Computed values

[r2SCAN] Sc2InGaO6 [R3], uniaxial strain ∥ [11-20]: +1.5%: theoretical bandgap energy = 3.85 eV
[LDA] YOBr (yttrium oxide bromide) [P4/nmm]: reciprocal of the direction-averaged inverse hole effective mass = 0.937 mₑ
[optPBE-vdW] CaMgIn2Al [I-4m2]: mean atomic volume = 25.6 Å^3/atom
[r2SCAN] In2Ga4AlSb7 [R3m], under biaxial strain of +4.5% in the (11-20) plane, other dimensions fixed: strain energy per atom = 41.87 meV/atom, average in-plane stress (σxx + σyy)/2 (tensile > 0) = 4.426 GPa